Simulation summary

| formula | symmetry | case | theory | remark | result | expt. |
|---|---|---|---|---|---|---|
| MoSe2 | P63/mmc | brittle cleavage parallel to the (0001) crystallographic plane, 2H polytype, cleavage across the 3.24 Å gap between adjacent Se planes | r²SCAN+rVV10 | on a k-mesh that may miss the band edges | calculated Eg with the two halves rigidly pulled apart by 1.05 Å 1.07 eV; calculated Eg with the two halves rigidly pulled apart by 1.4 Å 1.08 eV; calculated Eg with the two halves rigidly pulled apart by 1.9 Å 1.08 eV; calculated Eg with the two halves rigidly pulled apart by 2.6 Å 1.09 eV; calculated Eg with the two halves rigidly pulled apart by 3.6 Å 1.10 eV | - |
| CeO2 | Fm-3m | CaF2-type, under pure shear stress on (001) along [100] | r²SCAN | on a k-mesh that may miss the band edges | calculated energy gap Eg at a shearing strain of 0% 2.16 eV; calculated energy gap Eg at a shearing strain of 1.4% 2.15 eV; calculated energy gap Eg at a shearing strain of 3.5% 2.14 eV; calculated energy gap Eg at a shearing strain of 7% 2.13 eV; calculated energy gap Eg at a shearing strain of 10.5% 2.14 eV; calculated energy gap Eg at a shearing strain of 14% 2.15 eV | - |
| Ta2Si | I4/mcm | free-standing wire, 0.64 nm across and running along [001],, 10-atom Ta6Si4 repeat unit | RPBE on rescaled r²SCAN geometries | functionals differ widely on its moments | calculated electronic band gap 0.20 eV | undoped Ta2Si (I4/mcm): band gap 0 eV (metallic, no gap) |
| LiF | Fm-3m | in tension along [111], other stresses relaxed | r²SCAN | on a k-mesh that may miss the band edges | calculated bandgap under a tensile strain of 12.5% 9.06 eV; calculated bandgap under a tensile strain of 15% 8.79 eV | - |
| Ge3N4 | P63/m | structure type β-Si3N4, tensile axis ∥ [0001], other σij = 0 | HSE06 on r²SCAN geometries | on a coarse k-mesh that may miss the band edges | Eg at the highest stress reached with r2SCAN 1.12 eV | - |
| InP | F-43m | (110) cleavage with H occupying interstitial sites on the fracture plane, H coverage 2.03 nm⁻², i.e. 1 per 2 surface primitive cells, neutral supercell, 2.09 Å interplanar spacing at the cut, both fracture faces terminated by In and P | r²SCAN | on a k-mesh that may miss the band edges | calculated Eg with the two halves rigidly pulled apart by 0.25 Å 0.00 eV; calculated Eg with the two halves rigidly pulled apart by 0.45 Å 0.00 eV; calculated Eg with the two halves rigidly pulled apart by 0.61 Å 0.00 eV; calculated Eg with the two halves rigidly pulled apart by 0.65 Å 0.00 eV; calculated Eg with the two halves rigidly pulled apart by 0.9 Å 0.00 eV; calculated Eg with the two halves rigidly pulled apart by 1.4 Å 0.00 eV | - |
| ZrO2 | Pca21 | polar orthorhombic structure, axes b < c < a, in tension along [100], other stresses relaxed | HSE06 on r²SCAN geometries | on a coarse k-mesh that may miss the band edges | Eg at the highest stress reached with r2SCAN 5.72 eV | - |
| SiC | F-43m | one-dimensional strain normal to (111), laterally clamped | HSE06 on r²SCAN geometries | on a coarse k-mesh that may miss the band edges | Eg at the highest stress reached with r2SCAN 2.36 eV | - |
| ZnSe | F-43m | in shear on (111) along [11-2], other stresses relaxed | r²SCAN | on a coarse k-mesh that may miss the band edges | Eg at the highest stress reached with r2SCAN 0.67 eV | - |
| SrF2 | Fm-3m | CaF2 prototype, tensile axis ∥ [100], all other σij = 0 | r²SCAN | on a k-mesh that may miss the band edges | calculated bandgap under a tensile strain of 0% 7.60 eV; calculated bandgap under a tensile strain of 1% 7.55 eV; calculated bandgap under a tensile strain of 2.5% 7.47 eV; calculated bandgap under a tensile strain of 5% 7.31 eV; calculated bandgap under a tensile strain of 7.5% 7.11 eV; calculated bandgap under a tensile strain of 10% 6.88 eV | - |
| CdTe | F-43m | in biaxial tension in (110), equal strains in the plane, free along its normal | HSE06 on r²SCAN geometries | past the first instability in r2SCAN; on a coarse k-mesh that may miss the band edges | Eg at the highest stress reached with r2SCAN 0.25 eV | - |
| BAs | F-43m | (111)[11-2] shear with a fixed superimposed hydrostatic pressure of 4 GPa, other stresses relaxed to their hydrostatic values, stress and strain in excess of the hydrostatic preload | HSE06 on r²SCAN geometries | on a coarse k-mesh that may miss the band edges | Eg at the highest stress reached with r2SCAN 0.00 eV | - |
| InAs | F-43m | tensile axis ∥ [210], all other σij = 0 | r²SCAN | on a coarse k-mesh that may miss the band edges | Eg at the highest stress reached with r2SCAN 0.00 eV | - |
| Pt2Si | I4/mmm | free-standing wire, 0.45 nm across and running along [100],, 4-atom Pt2Si2 repeat unit | PBEsol + non-self-consistent spin-orbit coupling on rescaled r²SCAN geometries | - | calculated electronic band gap 0.09 eV | - |
| ZnS | F-43m | tensile axis ∥ [111], all other σij = 0 | HSE06 on r²SCAN geometries | on a coarse k-mesh that may miss the band edges | Eg at the highest stress reached with r2SCAN 2.37 eV | - |
| NbLiO3 | R3c | brittle cleavage parallel to the (10-11) crystallographic plane, LiNbO3 prototype, corrugated fracture plane with 0.60 Å of interlocking, O termination on both faces | r²SCAN | may depend on the slab's thickness; this cut was chosen for its relaxed work, and a flat one may break fewer bonds; on a k-mesh that may miss the band edges | calculated band gap of the widely separated, unrelaxed cleaved halves 0.56 eV | - |